First-principles data

formula  symmetry  system  functional  result
Ga<sub>2</sub>K<sub>2</sub>Sb<sub>2</sub>O<sub>7</sub>  P-3, no. 147  -  DD-r2SCANH with spin-orbit coupling  minimum direct energy gap less the fundamental gap with the dielectric-dependent hybrid DD-r²SCANH 0.32 eV
antiperovskite Ba3SnO  Pm-3m  -  Meep, on r2SCAN+rVV10  contrast for dense lines and spaces on the mask 95.9 %; best focus (BF) difference between two pitches on the photomask 16.0 nm
HgCuAgGeTe<sub>4</sub>  I-4, no. 82  -  hybrid DFT (HSE06)  enthalpy of formation -0.21 eV atom⁻¹
Zr<sub>2</sub>TaC<sub>2</sub> (zirconium tantalum carbide)  C2/c, no. 15  (0 1 0) surface  DFT (r2SCAN)  WF 2.64 eV
antifluorite lithium telluride  -  -  HSE06, on the structure from r2SCAN+rVV10  electronic contribution to the relative permittivity at the HSE06 level 4.64
K4Hf5O12  P-3m1  -  Boltzmann equation in the hybrid HSE06  off-diagonal fraction κ<sub>OD</sub>/κ<sub>L</sub> at 300 K from phonon Boltzmann transport at the HSE06 level 11.35 %; ratio of largest to smallest principal lattice thermal conductivity at 300 K from the phonon Boltzmann equation at the HSE06 level 1.32; smallest principal value of the HSE06 BTE lattice thermal conductivity tensor at 300 K 3.82 W m⁻¹ K⁻¹; mean fractional phonon linewidth ⟨Γ/ω⟩ at T = 300 K from HSE06 2.5 %; average lattice thermal conductivity at 300 K (HSE06) 4.63 W m⁻¹ K⁻¹
orthorhombic zinc tin nitride  Pna2<sub>1</sub>, no. 33  -  DFT (r2SCAN)  mass density 6.54 g cm⁻³; energy relative to competing phases -71 meV per atom; cohesive energy E<sub>c</sub> 3.67 eV atom⁻¹
Fe<sub>3</sub>Mn<sub>3</sub>Li<sub>4</sub>Sb<sub>2</sub>O<sub>16</sub>  P1, no. 1  -  HSE06, on the structure from r2SCAN+U, of the electrons alone, at long wavelengths  birefringence δ 0.104; refractive index 2.084